YNiZn4 (space group P-6m2), Ga substituting for Zn (8-fold site), 8.33% Ga
functional: HSE06
electronic density of states near the Fermi level (within about 0.4 eV): 0.380 states/eV per atom

La2AgCu (space group Pmn21), (010) surface, 7.5 Å film
functional: PBEsol
surface energy γ: 1.0 J/m²